crystal	space group	system	method	remark	result
dissociative (e,2e) reaction of gas-phase AsFBr2 leading to neutral AsFBr and the Br⁺ ion	-	-	PBE0-D3(BJ)//ωB97X-D3(BJ)	not checked against measurements	thermochemical threshold energy at 0 K 14.48 eV
the bcc W(110) / Pd3Si-terminated Fe2P-type Pd2Si(0001) junction	-	listed from the bottom up, matched at 21:4 surface cells, strained by up to 1.9%, each crystal's close-packed rows turned from the last one's by 14°	DFT (r2SCAN)	an idealized interface	net Bader charge per area of the lower W 3.1 e/nm²; net Bader charge per area of the upper Pd2Si -3.1 e/nm²
reactant complex of the gas-phase ligand exchange Ru(C2H5)Cp(CO)2 + AlH(CH3)2 → RuHCp(CO)2 + Al(C2H5)(CH3)2	-	singlet spin state	PBE0-D3(BJ)//ωB97X-D3(BJ)	not checked against measurements	enthalpy at 298 K relative to the separated reactants -17.5 kJ/mol
gas-phase dissociative ionization e⁻ + SnH2(NMe3) → SnH2 + NMe3⁺ + 2 e⁻	-	-	PBE0-D3(BJ)//ωB97X-D3(BJ)	not checked against measurements	thermochemical threshold energy at 0 K 8.60 eV
Ti(NMe2)4 adsorbed on bare CoSi2(111), ending in a Si-Co-Si trilayer	-	molecular adsorption, coverage 0.91 nm⁻²	r2SCAN+rVV10	-	shortest bond from adsorbate Ti to surface Co 3.24 Å; shortest bond from adsorbate N to surface Si 1.85 Å; largest change in Ti-N bond length on adsorption 0.298 Å; largest change in C-N bond length on adsorption 0.040 Å; largest change in C-H bond length on adsorption -0.013 Å
InGaZnO4 quenched into the amorphous state at 3 K ps⁻¹	-	O atom (bonded to 2 In and 1 Ga; to 2 In and 2 Ga without the defect; 2.62 Å from the defect) at an O vacancy (charge 0; the missing O was bonded to 3 Ga; nearest metals Ga at 1.7 Å, Ga at 1.9 Å, Ga at 2.4 Å, Ga at 2.8 Å and Zn at 3.3 Å)	DFT (r2SCAN)	such values missed their lab check; a learned potential made the glass	quadrupole coupling C_Q of ¹⁷O 3.61 MHz; field-gradient asymmetry η 0.22
monoclinic HfO2(001) sandwiched between TaN(001) electrodes	-	O atom (bonded to 3 Hf at 1.96 to 2.22 Å; 3.6 Å into the monoclinic HfO2(001) from the electrode's outer plane) in a stack	r2SCAN ΔSCF	atoms' shifts narrowly missed their lab check; one small model of the interface; the stack has a lower, rebuilt form; the shift's zero is unsure by a few tenths of an eV	core-level O 1s binding-energy shift (relative to the mean line 3 to 5.5 Å from the metal in the monoclinic HfO2(001)) 0.31 eV
SO2Cl2/Cu(111), clean surface	-	coverage 1.14 per nm², reacted: split into SO2 (on Cu) and 2 × Cl (on Cu), 2 S-Cl bonds opened	vdW-DF2	-	shortest bond from adsorbate Cl to surface Cu 2.45 Å
amorphous 5:1:6 indium-gallium-zinc oxide	-	O atom (bonded to 1 In and 3 Zn; 3.23 Å from the defect) at interstitial H (charge +1; as a hydroxyl; nearest metals Zn at 2.2 Å, Zn at 2.3 Å, Zn at 2.4 Å, In at 2.8 Å and In at 2.9 Å)	HSE06 on r2SCAN geometries	such values missed their lab check; a learned potential made the glass	quadrupole coupling C_Q of ¹⁷O 1.20 MHz
Si₂N dangling-bond center near the Si(001)–Si3N4 interface after H addition	-	0.1 Å on the silicon side of interface no. 2	hybrid DFT (HSE06)	one site in one model	net spin moment (charge state 0) 0.00 μB
3C-silicon carbide	No. 216	interstitial hydrogen atom (H_i), 3C polytype, -1 charge state, T_d symmetry	DFT (r2SCAN)	-	mean distance from H to 4 Si neighbours (for the defect's H) 1.811 Å; net spin moment 0 μB
Si (silicon)	-	interstitial nitrogen atom (N_i), q = +1, n_def = 1 × 10²⁰ cm⁻³, no scattering by free carriers	r2SCAN + T-matrix and Boltzmann transport	this method missed its lab check on dopants that give free carriers; rough, as an atom is too loosely held to be harmonic	lattice thermal conductivity at 300 K (with only the defect's force-constant change, as if it had no mass) 73.8 W/(m K)
Sc adatom on free-standing 1H-MoSe2 monolayer with a MoSe_6 vacancy, one Mo removed with all six nearest Se	-	-	RPBE on r2SCAN+rVV10 geometries	the same calculation in r2SCAN+rVV10 missed its lab check; includes a lasting relaxation of the sheet; the empty opening is metastable	binding energy (at its deepest site, against the free atom, positive if bound) 6.29 eV; energy relative to an adatom on the pristine sheet (at its deepest site) -4.99 eV
amorphous In-Zn oxide (In:Zn = 1:2)	-	O atom (bonded to 2 In and 2 Zn; 3.47 Å from the defect) at interstitial H (charge -1; as H on metal; nearest metals In at 1.9 Å, In at 1.9 Å, In at 3.1 Å, Zn at 3.1 Å and Zn at 3.2 Å)	LAK on r2SCAN geometries	such values missed their lab check; a learned potential made the glass; usually not the lowest form at this charge	quadrupole coupling C_Q of ¹⁷O -0.87 MHz
the gas-phase reaction ZrMe4 → ZrMe3 + Me	-	-	CCSD(T)//PBE0-D3(BJ)	not checked against measurements	bond dissociation enthalpy at 298 K 312.8 kJ/mol
wurtzite AlN	-	(0001) film at +3% biaxial strain, uniform polarization reversal through the layered hexagonal structure	HSE06 on r2SCAN+rVV10 geometries	not checked against measurements	switching barrier 211.9 meV per formula unit
oxidation of the Ge–H bond in the germanium cluster model Ge(GeH3)(OH)2-H by HO2⁻ in water	-	1 M etchant, +3 explicit H2O, multi-step oxidation	ωB97M-V/C-PCM//B3LYP-D4	this method missed its lab check; probably too high, as this functional overestimates saddles with a long O-O bond; ωB97M-V's barriers for Ge and SiGe are far above those from measured etch rates	Gibbs energy barrier at 25 °C (largest rise from the reactants or any minimum reached first) 94.5 kJ/mol; log10 of the Eyring rate per bond in s⁻¹ (25 °C, 1 mol/L of etchant) -3.8
rhombohedral aluminium fluoride	-	chlorine-for-fluorine substitution (ClF)	DD-RSH-CAM	a further charge may be stable	lowest stable charge 0.00 e
surface step HCOOH* + O* → HCOO* + OH* on the (0001) face of ruthenium	-	-	RPBE//rev-vdW-DF2	-	activation barrier from the separately adsorbed reactants 0.45 eV
Cl interstitial in amorphous Ga-Zn-O (Ga:Zn = 2:1)	-	charge -1, as a chloride ion, with Cl bonded to Ga at 2.26 Å, Zn at 2.55 Å	DFT (r2SCAN)	a learned potential made the glass	highest harmonic wavenumber of the defect's atoms, with the host held 290 cm-1; Bader charge of that Cl -0.66 e
gas-phase oxidative addition Cu(hfac) + Si2H6 → Cu(SiH3)2(hfac)	-	hfac: hexafluoroacetylacetonate	r2SCAN-D4//ωB97X-D3(BJ)	the same calculation in ωB97M-V missed its lab check on transition metals' reaction enthalpies; the bond is only partly broken in the product	reaction enthalpy at 298 K -124.5 kJ/mol
the gas-phase dissociative electron attachment e⁻ + Co(CO)(NO)(SMe2) → Co(CO)(NO)⁻ + Me2S	-	-	ωB97M-V//ωB97X-D3(BJ)	not checked against measurements; spin-contaminated	thermochemical threshold energy at 0 K -0.34 eV
a-GaZnO (Ga:Zn = 1:5)	-	O atom (bonded to 3 Zn; 3.54 Å from the defect) at interstitial H (charge +1; as a hydroxyl; nearest metals Ga at 2.3 Å, Zn at 2.6 Å, Ga at 2.7 Å, Zn at 2.9 Å and Zn at 3.1 Å)	DFT (r2SCAN)	not checked against measurements; a learned potential made the glass; without the cell's charged background, about 0.2 eV higher per unit of positive charge; with the core hole its sign may differ	initial-state O 1s binding-energy shift (relative to its element's mean in the defect-free film) -0.99 eV; initial-state O 1s binding-energy shift (relative to the same atom without the defect) 0.07 eV
SiO2 on Si(001) (model 2)	-	Si dangling bond (backed by three Si, a centre of the Pb family) near the interface, 1.2 Å into the Si from interface 2, total charge 0, reaction: Si• + H2 → Si-H + H	LC-ωPBE	one path at one site in one model; the released atom ends up bonded, not free; the same calculation in HSE06 missed its lab check	energy of the initial state relative to the neutral dangling bond alone and H2 in the gas 0.35 eV; energy of the transition state relative to the neutral dangling bond alone and H2 in the gas 1.11 eV; energy of the final state relative to the neutral dangling bond alone and H2 in the gas 0.24 eV; reaction energy from separated reactants to separated products 1.01 eV
CNC(CH2)NC* fragmentation step giving CNCNC* + CH2* on an Ni(111) slab	-	-	rev-vdW-DF2	this method missed its lab check	activation barrier from the adsorbed reactant 1.84 eV
pristine m-ZrO2(-111)	-	ordered monolayer of the phosphonic acid C4H11O3P (R-PO(OH)2 → RPO3H* + H*, R = butyl, H* on a surface anion), packing density 2.25 molecules/nm², 1 per supercell	BEEF-vdW on rev-vdW-DF2 geometries	this kind of calculation missed its lab check; such changes were mostly too negative; protons moved, so the layer isn't quite the equation's product	change in work function on coating (the step in the vacuum level, with no band bending) -0.93 eV
amorphous SiO2 after drying, with exposed, strained Si and a free OH coverage of 1.4 per nm²	-	reaction SiH4 → SiH3* + H*, 1.45 nm² supercell, gas pressure 10 Pa	transition-state theory on ωB97M-V//r2SCAN+rVV10	r2SCAN+rVV10 missed its lab check on sticking probabilities; one patch of a glass that a learned potential made; the slab has a lower form; with estimated vibrations	log10 of the rate constant of the reaction from the adsorbed state in s⁻¹ (250 °C) 6.5
amorphous Ga2O3	-	Ga atom (neighbours O at 1.83, 1.83 and 1.87 Å; nearest metal Ga at 2.82 Å; 2.0 Å from the defect) with the most spin in its sphere at an O vacancy holding one H (charge 0; as H on metal; the missing O was bonded to 3 Ga; nearest metals Ga at 1.7 Å, Ga at 2.0 Å, Ga at 2.2 Å, Ga at 3.0 Å and Ga at 3.4 Å)	HSE06 on r2SCAN geometries	not checked against measurements; a learned potential made the glass; this method's Ga and In couplings were 30 to 70% too small in two measured radicals; the isotropic part lacks core polarization; this form is never the stable one in HSE06	isotropic ⁶⁹Ga hyperfine coupling 1442 MHz; principal ⁶⁹Ga hyperfine value (smallest in size) 1384 MHz; principal ⁶⁹Ga hyperfine value (middle in size) 1389 MHz; principal ⁶⁹Ga hyperfine value (largest in size) 1552 MHz
reaction Al(Me-amd)Cl2* → AlCl2* + Me-amd* on Al-terminated RuAl(100)	-	Me-amd: N,N'-dimethylacetamidinate	RPBE//rev-vdW-DF2	-	activation barrier from the adsorbed reactant 1.27 eV; energy of the transition state relative to the gas-phase reactant 0.42 eV
GaN (gallium(III) nitride)	-	interstitial nickel atom (Ni_i)	DD-RSH-CAM	-	distance from the Ni atom to its nearest neighbour, N (charge +2) 2.05 Å; distance from the Ni atom to its nearest neighbour, N (charge +1) 2.04 Å
Si27C18O45H54 model of porous organosilicate glass (SiCOH) with two methyls for every three silicon atoms	-	reaction Si-O + HBr → Si-Br + H-O of one molecule with one Si-O bond, one representative site, d(Si–O) = 1.62 Å, ∠Si–O–Si = 141°, attacked Si bound to 3 O + 1 C, leaving O to 2 Si	r2SCAN+rVV10	this method missed its lab check on reaction energies; the glass is a bond-switching model	reaction energy (from the free gas and the empty glass, negative if favourable) 0.37 eV
excess W atom in non-crystalline Ru80P20	-	largest-void insertion with ionic relaxation, mean of the per-site values	RPBE on r2SCAN geometries	the same calculation in r2SCAN missed its lab check; a learned potential made the glass; some hops don't start from their lowest state; single hops understate the barrier to diffusion	barrier of the easiest single hop 1.34 eV